Simulation summary

Q: What does r²SCAN+SOC give for Sr2LaInSe4 (P2/m)?
A: The spin-splitting energy ΔE (VB) is 0.00 meV, the valence-band spin-splitting constant is 0.00 eV Å, the energy separation of the spin-split conduction bands is 0.00 meV and the linear spin-splitting coefficient of the conduction band is 0.00 eV Å.

Task: estimate the r²SCAN+SOC result for Sb2Te2O7 (C2/m).
Answer: spin-splitting energy ΔE (VB) 0.00 meV, valence-band spin-splitting constant 0.00 eV Å, energy separation of the spin-split conduction bands 0.00 meV and linear spin-splitting coefficient of the conduction band 0.00 eV Å

Q: What does r²SCAN+SOC give for Cs2UAs2S6 (C2/m)?
A: The spin-splitting energy ΔE (VB) is 0.00 meV, the valence-band spin-splitting constant is 0.00 eV Å, the energy separation of the spin-split conduction bands is 0.00 meV and the linear spin-splitting coefficient of the conduction band is 0.00 eV Å.

Task: estimate the r²SCAN+SOC result for calcium hexafluoroplatinate (C2/m).
Answer: spin-splitting energy ΔE (VB) 0.00 meV, valence-band spin-splitting constant 0.00 eV Å, energy separation of the spin-split conduction bands 0.00 meV and linear spin-splitting coefficient of the conduction band 0.00 eV Å

Q: What does r²SCAN+SOC give for wurtzite-derived zinc silicon nitride?
A: The spin-splitting energy ΔE (VB) is 0.00 meV and the energy separation of the spin-split conduction bands is 0.00 meV.

Q: What does r²SCAN+SOC give for dicesium disulfide (P4_12_12)?
A: The spin-splitting energy ΔE (VB) is 6 meV, the valence-band spin-splitting constant is 0.09 eV Å and the energy separation of the spin-split conduction bands is 4 meV.

Task: estimate the r²SCAN+SOC result for Cs2Tl3InBr6 (C2/m).
Answer: spin-splitting energy ΔE (VB) 0.00 meV, valence-band spin-splitting constant 0.00 eV Å, energy separation of the spin-split conduction bands 0.00 meV and linear spin-splitting coefficient of the conduction band 0.00 eV Å

Q: What does r²SCAN+SOC give for BN2S2OF7 (P2_1/m)?
A: The spin-splitting energy ΔE (VB) is 0.00 meV, the valence-band spin-splitting constant is 0.00 eV Å, the energy separation of the spin-split conduction bands is 0.00 meV and the linear spin-splitting coefficient of the conduction band is 0.00 eV Å.

Task: estimate the r²SCAN+SOC result for Ti4OS8Cl6 (C2/c).
Answer: spin-splitting energy ΔE (VB) 0.00 meV, valence-band spin-splitting constant 0.00 eV Å, energy separation of the spin-split conduction bands 0.00 meV and linear spin-splitting coefficient of the conduction band 0.00 eV Å

Q: What does r²SCAN+SOC give for C8H10Br2N6Zn (P-1)?
A: The spin-splitting energy ΔE (VB) is 0.00 meV, the valence-band spin-splitting constant is 0.00 eV Å, the energy separation of the spin-split conduction bands is 0.00 meV and the linear spin-splitting coefficient of the conduction band is 0.00 eV Å.

Task: estimate the r²SCAN+SOC result for Cs2ScI5 (I4mm).
Answer: spin-splitting energy ΔE (VB) 0.00 meV and energy separation of the spin-split conduction bands 0.00 meV

Task: estimate the r²SCAN+SOC result for BaPb2(CO3)2F2 (R-3m).
Answer: spin-splitting energy ΔE (VB) 0.00 meV, valence-band spin-splitting constant 0.00 eV Å, energy separation of the spin-split conduction bands 0.00 meV and linear spin-splitting coefficient of the conduction band 0.00 eV Å

Q: What does r²SCAN+SOC give for CoSeCl (P3m1)?
A: The spin-splitting energy ΔE (VB) is 61 meV and the energy separation of the spin-split conduction bands is 6 meV.

Q: What does r²SCAN+SOC give for CsAuSe (Cmcm)?
A: The spin-splitting energy ΔE (VB) is 0.00 meV, the valence-band spin-splitting constant is 0.00 eV Å, the energy separation of the spin-split conduction bands is 0.00 meV and the linear spin-splitting coefficient of the conduction band is 0.00 eV Å.

Q: What does r²SCAN+SOC give for RbKNaAs (P-3m1)?
A: The spin-splitting energy ΔE (VB) is 0.00 meV, the valence-band spin-splitting constant is 0.00 eV Å, the energy separation of the spin-split conduction bands is 0.00 meV and the linear spin-splitting coefficient of the conduction band is 0.00 eV Å.

Q: What does r²SCAN+SOC give for C5H2AgN5 (Pna2_1)?
A: The spin-splitting energy ΔE (VB) is 0.00 meV and the energy separation of the spin-split conduction bands is 1 meV.

Task: estimate the r²SCAN+SOC result for NaHg2AlF8 (C2/m).
Answer: spin-splitting energy ΔE (VB) 0.00 meV, valence-band spin-splitting constant 0.00 eV Å, energy separation of the spin-split conduction bands 0.00 meV and linear spin-splitting coefficient of the conduction band 0.00 eV Å

Task: estimate the r²SCAN+SOC result for InI2Br (P1).
Answer: spin-splitting energy ΔE (VB) 0.00 meV and energy separation of the spin-split conduction bands 24 meV

Task: estimate the r²SCAN+SOC result for silver(I) nitrate (R3m).
Answer: spin-splitting energy ΔE (VB) 12 meV, valence-band spin-splitting constant 0.12 eV Å and energy separation of the spin-split conduction bands 0.00 meV

Q: What does r²SCAN+SOC give for Rb2Au2ZrSe4 (C222)?
A: The spin-splitting energy ΔE (VB) is 20 meV, the valence-band spin-splitting constant is 0.37 eV Å and the energy separation of the spin-split conduction bands is 0.00 meV.

Task: estimate the r²SCAN+SOC result for Ba2Zr6BBr17 (I4/m).
Answer: spin-splitting energy ΔE (VB) 0.00 meV, valence-band spin-splitting constant 0.00 eV Å, energy separation of the spin-split conduction bands 0.00 meV and linear spin-splitting coefficient of the conduction band 0.00 eV Å

Task: estimate the r²SCAN+SOC result for K2InCl4F (P4/mmm).
Answer: spin-splitting energy ΔE (VB) 0.00 meV, valence-band spin-splitting constant 0.00 eV Å, energy separation of the spin-split conduction bands 0.00 meV and linear spin-splitting coefficient of the conduction band 0.00 eV Å

Task: estimate the r²SCAN+SOC result for α-hafnium tungstate.
Answer: spin-splitting energy ΔE (VB) 2 meV, energy separation of the spin-split conduction bands 60 meV and linear spin-splitting coefficient of the conduction band 0.41 eV Å

Q: What does r²SCAN+SOC give for C13H7F4N (P2_1)?
A: The spin-splitting energy ΔE (VB) is 0.00 meV and the energy separation of the spin-split conduction bands is 0.00 meV.